{"formula": "orthorhombic Ir5RhAl6", "sg": "Cmmm, orthorhombic", "case": "neutral Rh_Ir (site 2 of 3), 36-atom cell, from the pure elements", "xc": "PET-OMAD-S (machine-learned potential)", "formation enthalpy [eV]": -0.36}
{"formula": "TiSn3S3Se5", "sg": "Pm", "xc": "r2SCAN+D3(BJ)", "conduction-band effective mass [m0]": 0.61}
{"formula": "orthorhombic TiTaW2", "sg": "Imm2, orthorhombic", "case": "(010) surface, 9.0 Å film", "xc": "DFT-LDA", "electronic DOS in a window of about ±0.2 eV centered on the Fermi energy [states/eV per atom]": 1.042}
{"formula": "trigonal V2W4CN5", "sg": "P3m1, trigonal", "case": "S_N (site 5 of 5), 20% S", "xc": "HSE06 hybrid DFT", "electronic DOS in a window of about ±0.4 eV centered on the Fermi energy [states/eV per atom]": 0.237}
{"formula": "monoclinic MnFe4PtNi2", "sg": "Cm, monoclinic", "case": "(010) surface, 6.8 Å film", "xc": "DFT-LDA", "electronic DOS in a window of about ±0.2 eV centered on the Fermi energy [states/eV per atom]": 1.031, "spin polarisation near the Fermi level [%]": -46.21, "maximum local spin moment [μB]": 4.113}
{"formula": "hexagonal BaCo2Ga9", "sg": "P6/mmm, hexagonal", "case": "neutral H_i, 24-atom cell, from the pure elements", "xc": "MACE-MPA-0 (machine-learned potential)", "formation enthalpy [eV]": 0.32}
{"formula": "tetragonal MoPt2Cu", "sg": "P4/mmm, tetragonal", "xc": "HSE06 hybrid DFT", "calculated band gap [eV]": 0.00}
{"formula": "hexagonal Nb4C2SiSn", "sg": "P-6m2, hexagonal", "case": "neutral Si_C, 32-atom cell, from the pure elements", "xc": "HSE06 hybrid DFT", "remark": "doubtful: it includes the strain energy of another functional's geometry", "formation enthalpy [eV]": 2.34}
{"formula": "orthorhombic Ge5Si2C", "sg": "Cmm2, orthorhombic", "case": "neutral Ge_C, 32-atom cell", "xc": "HSE12s", "electronic DOS in a window of about ±0.4 eV centered on the Fermi energy [states/eV per atom]": 0.017}
{"formula": "Fe5Co3B8", "sg": "Cm", "case": "Pd substituting for Co (site 1 of 2), 1 in 6", "xc": "DFT (PBEsol)", "ΔE_sub [eV]": 1.31}
{"formula": "monoclinic CaPb2Br6", "sg": "C2/m, monoclinic", "case": "freestanding sheet, 2 layers", "xc": "r2SCAN+rVV10", "conduction-band effective mass [m0]": 0.54}
{"formula": "Ni4Cu2Ag", "sg": "Amm2", "xc": "r2SCAN meta-GGA", "formation enthalpy [eV per atom]": 0.13}
{"formula": "Sr2ZrTiO6", "sg": "C2/m", "xc": "r2SCAN meta-GGA", "calculated widest gap in the density of states around E_F [eV]": 3.079, "calculated HOMO-LUMO energy gap ΔE_HL [eV]": 3.079}
{"formula": "Ti2SnPtSe8", "sg": "C2/m", "case": "sheet, 2 layers", "xc": "r2SCAN+SOC", "ionisation energy [eV]": 5.61}
{"formula": "tetragonal Sc4O5", "sg": "I4/m, tetragonal", "case": "neutral Va_O (5-fold site), 36-atom cell, Sc-rich", "xc": "r2SCAN meta-GGA", "formation enthalpy [eV]": 0.68}
{"formula": "monoclinic Sr3Cu2In4", "sg": "C2/m, monoclinic", "case": "(110) surface, 8.6 Å film", "xc": "AM05", "remark": "doubtful: it includes the strain energy of another functional's geometry", "E_surf [J/m²]": 0.75}
{"formula": "CdI2-type CoBr2", "case": "freestanding sheet, 4 layers", "xc": "r2SCAN+rVV10", "maximum local spin moment [μB]": 2.606}
{"formula": "tetragonal LaY5Al4", "sg": "P4/mmm, tetragonal", "case": "(110) surface, 10.0 Å film", "xc": "r2SCAN+rVV10", "remark": "doubtful", "electronic DOS in a window of about ±0.2 eV centered on the Fermi energy [states/eV per atom]": 0.721}
{"formula": "rhombohedral HfTi4C5", "sg": "R-3m, rhombohedral", "case": "neutral Va_C (site 3 of 3), 40-atom cell, from the pure elements", "xc": "r2SCAN meta-GGA", "formation enthalpy [eV]": 1.20}
{"formula": "rhombohedral In2Ga3AsSb4", "sg": "R3m, rhombohedral", "xc": "r2SCAN+D3(BJ)", "remark": "doubtful: it includes the strain energy of another functional's geometry", "formation enthalpy [eV per atom]": -0.23}
{"formula": "tetragonal Mg2Sc2Pd", "sg": "I4/mmm, tetragonal", "case": "(110) surface, 9.2 Å film", "xc": "r2SCAN meta-GGA", "mean distance to the closest neighbouring atom [Å]": 2.842, "vertical distance between the film's topmost and bottommost nuclei [Å]": 6.971, "minimum interatomic distance [Å]": 2.644}
{"formula": "trigonal TaGe2", "sg": "P3212, trigonal", "case": "Mo_Ta, 1 in 9", "xc": "DFT-LDA", "electronic DOS in a window of about ±0.4 eV centered on the Fermi energy [states/eV per atom]": 0.328}
{"formula": "In6GaSn2", "sg": "C2/m", "case": "neutral Ga-on-Sn antisite, 27-atom cell", "xc": "DFT (PBEsol)", "electronic DOS in a window of about ±0.4 eV centered on the Fermi energy [states/eV per atom]": 0.468}
{"formula": "1T-SiTe2", "case": "Nb_Si, 1 in 18", "xc": "SevenNet-0 (machine-learned potential)", "remark": "doubtful: it includes the strain energy of another functional's geometry", "ΔE_sub [eV]": -1.67}